Simulation summary

Task: estimate the DFT (PBEsol) result for Cr4Zn2CP [P-3m1].
Answer: DOS near EF (about ±0.2 eV) 1.001 states/eV per atom, spin polarization around the Fermi energy 1.38 %, Hill-averaged shear modulus GH 101.2 GPa, VRH Young's modulus 255.5 GPa, elastic stiffness constant C11 299.9 GPa and elastic stiffness constant C12 81.31 GPa

Q: What does GAM give for Zr₂IrNi [Amm2] (remark: doubtful: it relaxed to a cell whose proportions differ from the given one's by over 8%)?
A: The DOS near EF (about ±0.2 eV) is 0.889 states/eV per atom and the mean magnitude of the group velocity on the Fermi surface is 2.532 10⁵ m/s.

Q: What does r2SCAN meta-GGA give for Fe₃C [R3̄c] (↑↑↓ spin order)?
A: The DOS near EF (about ±0.2 eV) is 0.657 states/eV per atom, the spin polarization around the Fermi energy is 33.94 % and the largest atomic spin magnetic moment is 2.567 μ_B.

Q: What does DFT (PBEsol) give for Ce₃Co₂Zn₂ [C2/m]?
A: The DOS near EF (about ±0.2 eV) is 1.758 states/eV per atom.

Q: What does r2SCAN-L give for Ta₃B₂ [P4/mbm] (under uniaxial strain of +0.5% in the [100] direction)?
A: The DOS near EF (about ±0.2 eV) is 0.254 states/eV per atom.

Q: What does r2SCAN-L give for Ge₄SSe₂Te [I4̄2m]?
A: The DOS near EF (about ±0.2 eV) is 0.409 states/eV per atom.

Task: estimate the WC result for HfFe4Pt [F-43m] (spins parallel).
Answer: DOS near EF (about ±0.2 eV) 0.838 states/eV per atom, spin polarization around the Fermi energy -27.92 % and largest atomic spin magnetic moment 2.041 μ_B

Task: estimate the BEEF-vdW result for LaGd₅IrSe₂ [Amm2].
Answer: DOS near EF (about ±0.2 eV) 1.211 states/eV per atom, spin polarization around the Fermi energy -33.02 % and largest atomic spin magnetic moment 6.884 μ_B

Task: estimate the OFR2 result for MgRu₂P [Cmcm].
Answer: DOS near EF (about ±0.2 eV) 0.548 states/eV per atom

Q: What does r2SCAN meta-GGA give for TiRuNi2Si5 [P3m1]?
A: The DOS near EF (about ±0.2 eV) is 0.283 states/eV per atom.

Q: What does DFT-LDA give for AgTeS2 [Pmn21]?
A: The DOS near EF (about ±0.2 eV) is 0.210 states/eV per atom.

Q: What does DFT (PBEsol) give for Hf4Ru5Ga [P4/mmm]?
A: The DOS near EF (about ±0.2 eV) is 0.227 states/eV per atom, the Hill-averaged shear modulus GH is 104.1 GPa, the VRH Young's modulus is 268.7 GPa, the elastic stiffness constant C11 is 390.9 GPa, the elastic stiffness constant C12 is 123.8 GPa and the elastic stiffness constant C13 is 123.6 GPa.